First-principles data

Compound & Space group & System & Functional & Remark & Result \\
\hline
wurtzite GaN & P63mc & Ca on Ga's site next to Zn on Ga's site & hybrid DFT (HSE06) & the host may rearrange around Ca_Ga–Zn_Ga(+1) & binding energy (positive if they attract) (Ca_Ga(+1) + Zn_Ga(0) → Ca_Ga–Zn_Ga(+1)) 0.93 eV \\
rutile GeO2 & P42/mnm & N on O's site next to interstitial H & DFT (r2SCAN) & - & binding energy (positive if they attract) (N_O(0) + H_i(+1) → N_O–H_i(+1)) 0.09 eV; binding energy (positive if they attract) (N_O(-1) + H_i(+1) → N_O–H_i(0)) 1.96 eV \\
low quartz (silica) & - & complex formed by carbon substituting for oxygen and zirconium substituting for silicon & hybrid DFT (HSE06) & - & binding energy (positive if they attract) (C_O(0) + Zr_Si(0) → C_O–Zr_Si(0)) -0.53 eV \\
gallium antimonide & - & complex formed by a gallium-on-antimony antisite defect and tellurium substituting for antimony & hybrid DFT (HSE06) & - & binding energy (positive if they attract) (Ga_Sb(-2) + Te_Sb(+1) → Ga_Sb–Te_Sb(-1)) 0.47 eV \\
m-zirconia & - & complex formed by chlorine substituting for oxygen and interstitial fluorine & PBE0 & F_i(+1) can rearrange into a lower defect; F_i can rearrange into a lower defect & binding energy (positive if they attract) (Cl_O(+1) + F_i(+1) → Cl_O–F_i(+2)) 1.92 eV \\
monoclinic hafnium oxide & P2_1/c & complex formed by niobium substituting for hafnium and yttrium substituting for hafnium & DFT (r2SCAN) & - & binding energy (positive if they attract) (Nb_Hf(+1) + Y_Hf(-1) → Nb_Hf–Y_Hf(0)) 0.33 eV; binding energy (positive if they attract) (Nb_Hf(0) + Y_Hf(-1) → Nb_Hf–Y_Hf(-1)) 0.08 eV; binding energy (positive if they attract) (Nb_Hf(-1) + Y_Hf(-1) → Nb_Hf–Y_Hf(-2)) -0.15 eV \\
C & Fd-3m & As on C's site next to Sn on C's site & DFT (r2SCAN) & As_C–Sn_C(+1) may not be converged & binding energy (positive if they attract) (As_C(+1) + Sn_C(0) → As_C–Sn_C(+1)) -2.92 eV \\
β-Ga2O3 & C2/m & F on O's site next to Zr on Ga's site & DFT (r2SCAN) & - & binding energy (positive if they attract) (F_O(+1) + Zr_Ga(+1) → F_O–Zr_Ga(+2)) -0.58 eV \\
HZO & Pc & complex formed by fluorine substituting for oxygen and the oxygen self-interstitial, long-range-ordered alloy & hybrid DFT (HSE06) & the host may rearrange around F_O–O_i(-3) & binding energy (positive if they attract) (F_O(-1) + O_i(-2) → F_O–O_i(-3)) 1.08 eV \\
aluminum nitride & - & complex formed by gallium substituting for aluminum and an aluminum monovacancy & hybrid DFT (HSE06) & Ga_Al–v_Al can rearrange into a lower defect; v_Al can rearrange into a lower defect & binding energy (positive if they attract) (Ga_Al(0) + v_Al(+1) → Ga_Al–v_Al(+1)) 0.01 eV; binding energy (positive if they attract) (Ga_Al(0) + v_Al(0) → Ga_Al–v_Al(0)) 0.01 eV; binding energy (positive if they attract) (Ga_Al(0) + v_Al(-1) → Ga_Al–v_Al(-1)) 0.03 eV; binding energy (positive if they attract) (Ga_Al(0) + v_Al(-2) → Ga_Al–v_Al(-2)) 0.02 eV; binding energy (positive if they attract) (Ga_Al(0) + v_Al(-3) → Ga_Al–v_Al(-3)) 0.00 eV \\
diamond cubic Si & Fd-3m & Se on Si's site next to interstitial H & hybrid DFT (HSE06) & - & binding energy (positive if they attract) (Se_Si(0) + H_i(+1) → Se_Si–H_i(+1)) 1.97 eV; binding energy (positive if they attract) (Se_Si(+1) + H_i(-1) → Se_Si–H_i(0)) 1.56 eV \\
IGZO & P2/m & complex formed by tungsten substituting for indium and interstitial fluorine, long-range-ordered alloy & hybrid DFT (HSE06) & W_In(+3) may not be converged; F_i can rearrange into a lower defect & binding energy (positive if they attract) (Fermi level at the valence band's top) 0.10 eV; binding energy (positive if they attract) (Fermi level at mid-gap) 1.46 eV \\